Simulation summary

[PBEsol on rescaled r2SCAN geometries] TiB₂ (space group P6/mmm, no. 191), interstitial oxygen diffusion (remark: not checked against measurements): diffusion barrier in the (001) plane without zero-point correction = 0.76 eV, ZPE-corrected (001) in-plane migration barrier (ZPE from r2SCAN) = 0.73 eV
[r2SCAN meta-GGA] TiSi2 (space group Fddd), B migration by the interstitial mechanism, with a the shortest axis and c the longest (remark: not checked against measurements; by separate channels that join only at a higher energy): diffusion barrier in the (001) plane without zero-point correction = 1.70 eV, Em in the (001) plane (incl. ZPE) = 1.67 eV
[RPBE on rescaled r2SCAN geometries] Ni₂Si (space group Pnma, no. 62), interstitial oxygen diffusion (remark: not checked against measurements): diffusion barrier in the (001) plane without zero-point correction = 1.07 eV, ZPE-corrected (001) in-plane migration barrier (ZPE from r2SCAN) = 1.07 eV
[PBEsol on rescaled r2SCAN geometries] TaB2 (space group P6/mmm), H migration by the interstitial mechanism (remark: not checked against measurements; the real crystal is probably full of vacancies, unlike this ideal one): diffusion barrier in the (001) plane without zero-point correction = 0.43 eV, ZPE-corrected (001) in-plane migration barrier (ZPE from r2SCAN) = 0.42 eV
[r2SCAN on rescaled RPBE geometries] Co (space group P6₃/mmc, no. 194), interstitial boron diffusion, ferromagnetically ordered (remark: the same calculation in RPBE missed its lab check on diffusivities; this functional tends to overestimate metals' moments): diffusion barrier in the (001) plane without zero-point correction = 0.85 eV, migration barrier for diffusion within the (001) plane (with zero-point energy from RPBE) = 0.81 eV
[RPBE on rescaled r2SCAN geometries] Ti₂AlC (space group P6₃/mmc, no. 194), interstitial boron diffusion (remark: not checked against measurements): diffusion barrier in the (001) plane without zero-point correction = 0.98 eV, ZPE-corrected (001) in-plane migration barrier (ZPE from r2SCAN) = 0.96 eV
[PBEsol on rescaled r2SCAN geometries] TiAl₃ (space group I4/mmm, no. 139), interstitial nitrogen diffusion (remark: not checked against measurements): diffusion barrier in the (001) plane without zero-point correction = 1.54 eV, ZPE-corrected (001) in-plane migration barrier (ZPE from r2SCAN) = 1.52 eV
[r2SCAN meta-GGA] Ru2Al3 (space group I4/mmm), Cl migration by the interstitial mechanism (remark: not checked against measurements; reaching this path from the most stable site may cost more): diffusion barrier in the (001) plane without zero-point correction = 1.76 eV, Em in the (001) plane (incl. ZPE) = 1.75 eV